Computed values

r²SCAN+U shifted to the HSE06 gap run on CeSr₂NaF₈ (I4̄m2) finished: optical absorption edge at 1 μm⁻¹ (direct transitions only) = 6.39 eV, theoretical excess of the optical onset over the energy gap = 1.62 eV, optical absorption edge at 10 μm⁻¹ (direct transitions only) = 10.28 eV, coefficient of direct absorption for 589 nm light = 0.00 per μm, η_max of an ideal 0.5 μm thick solar cell (direct transitions only) = 0.0 %
r²SCAN+U shifted to the HSE06 gap run on CrK₂RbF₈ (P2/m) finished: optical absorption edge at 1 μm⁻¹ (direct transitions only) = 3.32 eV, theoretical excess of the optical onset over the energy gap = 0.06 eV, optical absorption edge at 10 μm⁻¹ (direct transitions only) = 4.72 eV, coefficient of direct absorption for 589 nm light = 0.00 per μm, η_max of an ideal 0.5 μm thick solar cell (direct transitions only) = 0.8 %
r²SCAN+U shifted to the HSE06 gap run on VYO₃ (P2₁/c) finished: optical absorption edge at 1 μm⁻¹ (direct transitions only) = 3.00 eV, theoretical excess of the optical onset over the energy gap = 0.20 eV, optical absorption edge at 10 μm⁻¹ (direct transitions only) = 3.08 eV, coefficient of direct absorption for 589 nm light = 0.00 per μm, η_max of an ideal 0.5 μm thick solar cell (direct transitions only) = 4.0 %
r²SCAN+rVV10 shifted to the HSE06 gap run on NpAgBr₄ (P2/m) finished: optical absorption edge at 1 μm⁻¹ (direct transitions only) = 3.06 eV, theoretical excess of the optical onset over the energy gap = 0.09 eV, optical absorption edge at 10 μm⁻¹ (direct transitions only) = 3.12 eV, coefficient of direct absorption for 589 nm light = 0.00 per μm, η_max of an ideal 0.5 μm thick solar cell (direct transitions only) = 3.8 %
r²SCAN+U+rVV10 shifted to the HSE06 gap run on CoCO₅ (P1) finished: optical absorption edge at 1 μm⁻¹ (direct transitions only) = 3.16 eV, theoretical excess of the optical onset over the energy gap = 0.07 eV, optical absorption edge at 10 μm⁻¹ (direct transitions only) = 3.21 eV, coefficient of direct absorption for 589 nm light = 0.00 per μm, η_max of an ideal 0.5 μm thick solar cell (direct transitions only) = 3.0 %
r²SCAN+U shifted to the HSE06 gap run on InCe₂KBr₈ (P2/m) finished: optical absorption edge at 1 μm⁻¹ (direct transitions only) = 3.53 eV, theoretical excess of the optical onset over the energy gap = 0.17 eV, optical absorption edge at 10 μm⁻¹ (direct transitions only) = 5.14 eV, coefficient of direct absorption for 589 nm light = 0.00 per μm, η_max of an ideal 0.5 μm thick solar cell (direct transitions only) = 1.1 %